compound; space group; method; formation enthalpy [eV per atom]
orthorhombic Na₃Ba₂CaP₂Sb; Amm2; DFT-PBEsol; -0.80